Task: estimate the r²SCAN+rVV10 result for trigonal Ca2H2Br in #164.
Answer: magnetization M 0.1 μB per atom

Task: estimate the r²SCAN result for orthorhombic Nb9S in #38.
Answer: magnetization M 0.0 μB per atom

Task: estimate the r²SCAN+rVV10 result for rhombohedral In2Pb3Se3Cl2 in #160.
Answer: magnetization M 0.0 μB per atom

Task: estimate the r²SCAN result for Ca13Mg8Te7O42 in Cm.
Answer: magnetization M 0.0 μB per atom

Task: estimate the r²SCAN result for Heusler GaZrNi2.
Answer: magnetization M 0.0 μB per atom

Task: estimate the r²SCAN result for hexagonal Sn2Ni3Li in #191.
Answer: magnetization M 0.0 μB per atom

Q: What does r²SCAN give for monoclinic Pb4B5P5O24 in #5?
A: The magnetization M is 0.0 μB per atom.

Task: estimate the r²SCAN result for tetragonal Co4SrLiP4 in #123 (remark: the magnetic order is undecided).
Answer: magnetization M 0.1 μB per atom

Q: What does HSE give for tetragonal thorium oxyselenide in #129?
A: The magnetization M is 0.0 μB per atom.

Task: estimate the r²SCAN result for rhombohedral InZn4Cu3Pd2 in #166.
Answer: magnetization M 0.0 μB per atom

Q: What does r²SCAN+rVV10 give for trigonal BiSrTlCl6 in #143?
A: The magnetization M is 0.0 μB per atom.

Task: estimate the r²SCAN+D4 result for monoclinic W2O3Cl4 in #12.
Answer: magnetization M 0.0 μB per atom

Task: estimate the r²SCAN+rVV10 result for monoclinic ordered Sn0.5Ge0.5F2 in #4.
Answer: magnetization M 0.0 μB per atom

Q: What does GGA-PBE give for Li2NiAl3 in P3m1?
A: The magnetization M is 0.0 μB per atom.

Task: estimate the r²SCAN result for hexagonal YRbO2 in #194.
Answer: magnetization M 0.0 μB per atom

Q: What does r²SCAN give for KIn2 in Imma?
A: The magnetization M is 0.0 μB per atom.

Task: estimate the r²SCAN+U result for SrCo2O4 in P21/m.
Answer: magnetization M 0.0 μB per atom

Task: estimate the r²SCAN result for Li2CuSi in F-43m.
Answer: magnetization M 0.0 μB per atom

Q: What does r²SCAN+rVV10 give for monoclinic Mg2CuIBr4 in #11?
A: The magnetization M is 0.0 μB per atom.

Task: estimate the r²SCAN result for LuGe in Cmcm.
Answer: magnetization M 0.0 μB per atom

Q: What does r²SCAN+rVV10 give for trigonal barium zincate in #154?
A: The magnetization M is 0.0 μB per atom.

Q: What does r²SCAN+rVV10 give for orthorhombic Al2InP3 in #44?
A: The magnetization M is 0.0 μB per atom.

Task: estimate the r²SCAN result for hexagonal ordered K0.5Li1.5Hg in #191.
Answer: magnetization M 0.0 μB per atom

Task: estimate the r²SCAN+rVV10 result for orthorhombic LiNa2I3 in #36.
Answer: magnetization M 0.0 μB per atom